Calculated properties

Q: What does DFT (LDA) give for WFeIr2 (P4/mmm, No. 123)?
A: The mean atomic volume is 13.3 Å³ per atom.

Task: estimate the DFT-HSE06 result for wolframite-type nickel molybdate (P2/c, No. 13) (at 10 gigapascals).
Answer: mean atomic volume 10.0 Å³ per atom

Q: What does PET-OMat-S (machine-learned potential) give for Ba2CuO3 (Immm, No. 71) (biaxially strained by +2.4% in the (001) plane)?
A: The mean atomic volume is 18.2 Å³ per atom.

Task: estimate the DFT-PBEsol result for RhCo4 (I4/m, No. 87).
Answer: mean atomic volume 11.2 Å³ per atom

Q: What does N12 give for ZrTiCo2 (Fm-3m) (-0.8% biaxial strain in the (111) plane)?
A: The mean atomic volume is 14.1 Å³ per atom.

Task: estimate the DFT-HSE06 result for CuPS3 (P42/mnm, No. 136) (at 4 gigapascals).
Answer: mean atomic volume 19.1 Å³ per atom

Task: estimate the DFT-HSE06 result for Na6CrFeSi2C2O14 (Pm, No. 6) (remark: not the ground state).
Answer: mean atomic volume 11.6 Å³ per atom

Q: What does DFT-PBEsol give for Ni4AgCuAl2 (R-3m, No. 166)?
A: The mean atomic volume is 11.9 Å³ per atom.

Q: What does DFT-HSE06 give for Mg2Cd3S5 (I-4m2, No. 119)?
A: The mean atomic volume is 24.3 Å³ per atom.

Q: What does r²SCAN-L give for Mg2RuH6 (Fm-3m, No. 225)?
A: The mean atomic volume is 7.9 Å³ per atom.

Q: What does r²SCAN+rVV10 give for Ca2LiZn3Al4 (P-4m2, No. 115)?
A: The mean atomic volume is 19.4 Å³ per atom.

Task: estimate the HSE12 result for AuRh7 (Fm-3m, No. 225).
Answer: mean atomic volume 13.9 Å³ per atom

Task: estimate the HSE12+SOC result for Zr3Ta5N6 (C2/m).
Answer: mean atomic volume 12.3 Å³ per atom

Q: What does PET-OMat-S (machine-learned potential) give for Sc3Pb7 (Cmmm, No. 65)?
A: The mean atomic volume is 27.3 Å³ per atom.

Task: estimate the DFT-PBEsol result for WNb2Co (R-3m).
Answer: mean atomic volume 15.4 Å³ per atom

Q: What does optPBE-vdW give for Co4Al3Si (P4/mmm, No. 123)?
A: The mean atomic volume is 11.5 Å³ per atom.